First-principles data

compound, system, theory, remark, result
amorphous Al2O3 with 7.2 F atoms/nm², "Al atom (in C2H6Al; bonded to 2 C, and to 2 F of the surface) of reacted AlMe3 (split into C2H6Al (on F) and CH3 (on Al)), areal coverage of 0.90 per square nanometer", PBEsol ΔSCF on r²SCAN+rVV10 geometries, "its lab check passed, but had no case like this; one small patch, and a learned potential made the glass; the surface is metastable, as it has a lower form; its calibration, in a metal, may not carry over; other products may be lower", "EB(Al 2p3/2) (adsorbate-free surface E_vac = 0, calibrated to one experimental line) 80.67 eV"
reaction [MoO3F2(H2O)]²⁻ + HF ⇌ [MoO2F3(OH)]²⁻ + H2O in aqueous solution, -, r²SCAN-D4/SMD//B3LYP-D4 with 12 explicit outer waters, "not checked against measurements, and ωB97M-V/SMD's mean absolute error on binding constants is 1.8 log units", decimal logarithm of the equilibrium constant K at 25 °C -0.5
"P21/c Hf0.5Zr0.5O2 with 3.12% of the cations replaced by Ca, charge-balanced by O vacancies at 1.56% site concentration", "Zr16Hf15CaO63 SQS supercell, one configuration, matched to the polar phase's (111) plane at 0% biaxial strain, own lowest-energy orientation", r²SCAN+rVV10, the monoclinic phase is strongly distorted, average Born effective charge of Ca 2.56 e; average Born effective charge of Hf 5.21 e; average Born effective charge of Zr 5.28 e; average Born effective charge of O -2.62 e
dehydrated amorphous SiO2 surface exposing strained silicon atoms and bearing 1.4 free OH groups per square nanometer, "C atom (bonded to H, C and N; one of 2 alike) of intact adsorbed 1,3-dimethylimidazol-2-ylidene, areal coverage of 0.69 per square nanometer", HSE06 ΔSCF on r²SCAN+rVV10 geometries, "its lab check passed, but had no case like this; one small patch, and a learned potential made the glass; the surface is metastable, as it has a lower form", "EB(C 1s) (adsorbate-free surface E_vac = 0, calibrated to one experimental line) 292.45 eV"
Rh-for-Ni substitution in amorphous Ni50Ta50, arithmetic mean over sites, PBEsol on r²SCAN geometries, the same calculation in r2SCAN missed its lab check; a learned potential made the glass; only 2 sites gave a value; sites were chosen for an easy hop of the host's atom, "Q − Q_self for the vacancy hop, with Ni as the self-diffusing atom (barrier difference less binding) -0.21 eV"
one Na atom on free-standing pristine monolayer InSe, where it lands, r²SCAN+rVV10, this method missed its lab check, out-of-plane distance from the centre plane of the sheet 4.45 Å
"Si(111) capped by a monolayer of F, one on each topmost Si", "etch step (*Si)3SiF + CF3(g) → (*Si)2SiF(CF3) + *Si• (CF3• breaking the Si-Si back bond), 1.15 nm² supercell", rev-vdW-DF2//r²SCAN+rVV10, r2SCAN+rVV10 missed its lab check on barriers; semilocal DFT tends to lower or remove radicals' barriers, "intrinsic barrier from the adsorbed state 0.60 eV; transition-state energy relative to the separated reactants 0.47 eV; maximum energy climb along the reaction path, from any state to a later one 0.60 eV"
bare molybdenum(110), "reaction RuCp2 → Ru(C5H5)* + C5H5* (RuCp2 = bis(cyclopentadienyl)ruthenium), at a gas pressure of 10 Pa, in a 1.12 nm² simulation cell", transition-state theory on optB88-vdW//r²SCAN+rVV10, "r2SCAN+rVV10 missed its lab check on sticking probabilities; a higher saddle may lie on the way; crowded by its periodic images; the adsorbed molecule has a nearly broken bond; the product can fall back, so it assumes a further step that takes 1 s; with estimated vibrations", "log10(net TOF / s⁻¹) at 150 °C, without competing reactions 0.7; log10(net TOF / s⁻¹) at 250 °C, without competing reactions 2.9; log10(net TOF / s⁻¹) at 350 °C, without competing reactions 3.6; log10(net TOF / s⁻¹) at 450 °C, without competing reactions 3.1"
free-standing rutile (P42/mnm) GeO2(100) slab with 8 cation layers, uncovered surfaces, r²SCAN+rVV10, not checked against measurements, average bond length in cation layer 1 from the surface (averaged over both surfaces) 1.861 Å; average bond length in cation layer 2 from the surface (averaged over both surfaces) 1.885 Å; average bond length in cation layer 3 from the surface (averaged over both surfaces) 1.887 Å; average bond length in cation layer 4 from the surface (averaged over both surfaces) 1.886 Å
a free-standing (001) film of 6 cation layers cut from polar orthorhombic (Pca21) HfO2, "polar axis c, 1×2 cell, with 2 × (OH⁻ added on the positive face and H⁺ added on the negative face), doped with 1 Al for Hf and 1 F for O per 52 Å² cell, dopants in the outermost cation layer at the polarization's negative face", one-shot HSE06 on r²SCAN+rVV10 orbitals and geometries, not checked against measurements; sensitive to the arrangement of H; the k-mesh can miss a band edge, ionization energy I at the face with positive polarization charge 7.44 eV; ionization potential of the negatively polarized surface 7.43 eV; electron affinity χ of the positively poled surface 1.98 eV; EA of the negatively polarized surface 1.97 eV; computed energy gap (counting any surface states) 5.46 eV
"B-doped Si3Ge (P-4m2, 6.25% of Ge sites substituted, 7.5×10²⁰ cm⁻³)", "periodically doped ordered alloy, neutral impurities, r2SCAN cell parameters from before doping, excluding SOC", r²SCAN, not checked against measurements, hole Fermi energy Ev − EF of the undoped host at equal hole density in the rigid-band approximation 0.285 eV; Fermi-level DOS of the undoped crystal in the rigid-band approximation (RBA) at the same hole density p 4.4e+21 per eV per cm³
cyclo[C(CH2)CHCHCHCH] adsorbed on Al/Sc-terminated Al3Sc(111) precovered with 12.1 N per nm², supercell area of 1.16 nm², rev-vdW-DF2, the surface itself rearranges; the layer rearranges into a lower form than its reference; the layer has a lower arrangement that the search missed; may include a further rebuilding of the surface, adsorption-induced work function change 0.17 eV; highest harmonic vibrational frequency of the adsorbate 3128 cm⁻¹
Si-Si bond cleavage in SiH2(OH)-Si(SiH3)3 (a cluster model of silicon) by HF2⁻ in aqueous solution, "1 M etchant, 3 more waters treated explicitly, associative channel", ωB97M-V/SMD//B3LYP-D4, this method missed its lab check, "reactant complex (RC) electronic energy relative to infinitely separated reactants -39.0 kJ/mol; ΔE_elec of TS1 (Si–F formation, 2 H transfers) vs. separated reactants -20.0 kJ/mol; electronic energy of intermediate 1 (adduct) referenced to the infinitely separated reactants -42.0 kJ/mol; ΔE‡_elec (separated reactants → TS2, Si–Si bond rupture) -38.5 kJ/mol; ΔEel(separated reactants → IM2, bond broken and new group on the central atom) -52.5 kJ/mol; ΔE(TS3, H transfer) relative to isolated reactants -18.9 kJ/mol"
amorphous In-Ga-Zn oxide (In:Ga:Zn = 1:4:1), "In atom (neighbours O at 2.13, 2.17, 2.20, 2.23, 2.29 and 2.44 Å; nearest metal Ga at 3.29 Å; 5.29 Å from the defect) at an O vacancy (charge +1; the missing O was bonded to 3 Ga; nearest metals Ga at 1.7 Å, Ga at 2.1 Å, Ga at 2.4 Å, Ga at 3.4 Å and In at 3.6 Å)", r²SCAN, not checked against measurements; a learned potential made the glass; this method's Ga and In couplings were 30 to 70% too small in two measured radicals; the isotropic part lacks core polarization; this form is never the stable one in HSE06, isotropic part of the ¹¹⁵In hyperfine tensor 68.6 MHz; ¹¹⁵In hyperfine coupling tensor principal component (smallest in magnitude) 66.4 MHz; intermediate-magnitude principal value of the ¹¹⁵In hyperfine tensor 66.5 MHz; largest-magnitude principal value of the ¹¹⁵In hyperfine tensor 72.8 MHz
gaseous OsO2, name: osmium dioxide, ωB97M-V//ωB97X-D3(BJ), not checked against measurements; spin-contaminated, AIE 9.99 eV
amorphous InGaZnO4, "O atom (bonded to 2 In and 1 Ga; 3.40 Å from the defect) at interstitial H (charge +1; as a hydroxyl; nearest metals Ga at 2.4 Å, Zn at 2.5 Å, In at 2.7 Å, Ga at 2.8 Å and In at 3.1 Å)", HSE06 on r²SCAN geometries, such values missed their lab check; a learned potential made the glass, oxygen-17 quadrupolar coupling C_Q 5.49 MHz